{"formula": "Cu3MgCd2P4", "sg": "P-42m", "xc": "LAK", "density of states within about 0.4 eV of the Fermi energy [states/eV per atom]": 0.463}
{"formula": "Hf3TiN4", "sg": "R-3m", "case": "S substituting for N (next to 6 Hf), 1 in 16", "xc": "PBE", "density of states within about 0.4 eV of the Fermi energy [states/eV per atom]": 0.337}
{"formula": "L12 NiPt3", "sg": "Pm-3m", "xc": "r²SCAN", "density of states within about 0.4 eV of the Fermi energy [states/eV per atom]": 1.197, "spin polarization near the Fermi level [%]": -42.71, "maximum local spin moment [Bohr magnetons]": 1.044}
{"formula": "trigonal MoSiC2", "sg": "P3m1", "xc": "revPBE", "density of states within about 0.4 eV of the Fermi energy [states/eV per atom]": 0.409}
{"formula": "tetragonal Co2CaAs2", "sg": "I4/mmm", "case": "neutral vacant cobalt site (VCo), supercell of 25 atoms", "xc": "RPBE", "density of states within about 0.4 eV of the Fermi energy [states/eV per atom]": 0.675, "spin polarization near the Fermi level [%]": 4.10, "total spin magnetic moment of the cell [Bohr magnetons]": 5.596, "maximum local spin moment [Bohr magnetons]": 0.722}
{"formula": "monoclinic SnC2Si2", "sg": "Cm", "xc": "r²SCAN", "density of states within about 0.4 eV of the Fermi energy [states/eV per atom]": 0.209}
{"formula": "trigonal InCuAgCo", "sg": "P3m1", "xc": "PBEsol", "density of states within about 0.4 eV of the Fermi energy [states/eV per atom]": 0.714, "spin polarization near the Fermi level [%]": -40.68, "maximum local spin moment [Bohr magnetons]": 1.471}
{"formula": "VW2N3", "sg": "P-6m2", "case": "neutral N vacancy (next to 6 W), 24-atom cell", "xc": "r²SCAN", "density of states within about 0.4 eV of the Fermi energy [states/eV per atom]": 0.344}
{"formula": "rhombohedral Ti2NO", "sg": "R-3m", "case": "neutral interstitial boron (B_i), supercell of 28 atoms", "xc": "PBEsol", "density of states within about 0.4 eV of the Fermi energy [states/eV per atom]": 0.399}
{"formula": "Al", "sg": "Fm-3m", "case": "neutral Al vacancy, 27-atom cell", "xc": "PBE", "remark": "doubtful: the k-mesh, or the interpolation on it, may be too coarse", "density of states within about 0.4 eV of the Fermi energy [states/eV per atom]": 0.364}
{"formula": "rhombohedral ordered Hf0.5Ti0.5C", "sg": "R-3m", "case": "neutral interstitial hydrogen (H_i), supercell of 28 atoms", "xc": "rSCAN", "density of states within about 0.4 eV of the Fermi energy [states/eV per atom]": 0.140}
{"formula": "orthorhombic ordered Sn0.5Si1.5GeC", "sg": "Pmm2", "case": "substitutional bismuth impurity at the germanium site (BiGe) (2-fold site), (001) biaxial strain ε∥ = +3% (ordered-cell indexing), 25% Bi", "xc": "r²SCAN", "density of states within about 0.4 eV of the Fermi energy [states/eV per atom]": 0.196}